Simulation summary

SrAu2PdGe (space group Imm2)
functional: hybrid DFT (HSE06)
density of states N(E) averaged over approximately EF ± 0.2 eV: 0.375 states/eV per atom

Ba2SrRuSe6 (space group R-3, no. 148)
functional: DFT (r2SCAN)
net spin moment: 0.37 μB per atom

Sr6AlFeO2 (space group Fm-3m, no. 225), -1.5% uniaxial strain along [111]
functional: PBEsol+SOC
net spin moment: 0.19 μB per atom

LaHgSi (space group I41md, no. 109)
functional: AM05
density of states N(E) averaged over approximately EF ± 0.2 eV: 0.609 states/eV per atom

Rb3NaAuICl2 (space group Pm, no. 6)
functional: hybrid DFT (HSE06)
lowest zone-centre optic mode frequency (negative when imaginary): 26.31 cm-1

KNaMgSiS4 (space group I222)
functional: AM05
mean clamped-ion dielectric constant: 4.270
isotropically averaged refractive index n(λ → ∞): 2.066

BaAu2GeTe4 (space group I222, no. 23)
functional: hybrid DFT (HSE06)
remark: without LO-TO splitting
highest Γ-point phonon frequency: 232 cm-1

ScAgAu (space group I4mm, no. 107)
functional: DFT-PBEsol
formation energy per atom: -0.63 eV per atom